First-principles data

Calculations on a (001) slab of cesium rubidium oxide (Cs2Rb4O) (space group I4/mmm) with DFT-r2SCAN yield a specific surface energy of 0.08 J/m².